Calculations on HfPoSe₄ (space group P2/m) with LDA (remark: doubtful) yield a directional harmonic mean hole mass ⟨1/m_h*⟩⁻¹ of 0.393 m0.